DFT results

BaFe2In9 (P6/mmm, #191) by r2SCAN meta-GGA → electrons per atom (filled shells, Ba 5p) 6.0, band centre from the Fermi level (filled shells, Ba 5p) -14.60 eV, electrons per atom (filled shells, Fe 3d) 6.9, band centre from the Fermi level (filled shells, Fe 3d) -2.29 eV, electrons per atom (filled shells, In 5s) 1.2, band centre from the Fermi level (filled shells, In 5s) -5.42 eV
Ho2RhIn8 (P4/mmm, #123) by r2SCAN meta-GGA → electrons per atom (filled shells, Ho 5d) 2.4, band centre from the Fermi level (filled shells, Ho 5d) -2.42 eV, electrons per atom (filled shells, Rh 4d) 8.5, band centre from the Fermi level (filled shells, Rh 4d) -2.59 eV, electrons per atom (filled shells, In 5s) 1.1, band centre from the Fermi level (filled shells, In 5s) -5.85 eV